When a protonolysis intermediate (TiI4 + N2H4 → Ti(NH2NH)I3 + HI, gas phase) (spin singlet, having only the reactant's H-N and the product's Ti-N among the reacting bonds) is calculated with ωB97X-D3(BJ), the H-I distance (bond that the reaction forms) is 2.32 Å and the H-I Mayer bond order (bond that the reaction forms) is 0.29.

When the gas-phase reaction HfI4 + B(OH)(OSiH3)2 → Hf(OB(OSiH3)2)I3 + HI (second reactant: a molecular model of boron's hydroxyl; surface modeled: silica) is calculated with ωB97X-D3(BJ), the H-I distance (new bond in the second product) is 1.61 Å and the H-I Mayer bond order (new bond in the second product) is 0.99.

When the entrance-channel complex of the gas-phase HfI4 + N2H4 → Hf(NH2NH)I3 + HI protolysis (2S+1 = 1) is calculated with ωB97X-D3(BJ), the H-I distance (bond that the reaction forms) is 2.98 Å and the H-I Mayer bond order (bond that the reaction forms) is 0.00.

We ran ωB97X-D3(BJ) on the reactant complex of the gas-phase reaction HfI4 + cyclo[NHSiH2NHSiH2] → Hf(cyclo[NSiH2NHSiH2])I3 + HI (singlet; second reactant: a molecular model of a silazane ring of two Si; surface modeled: silicon nitride) and found that its H-I distance (bond that the reaction forms) is 3.18 Å and its H-I Mayer bond order (bond that the reaction forms) is 0.00.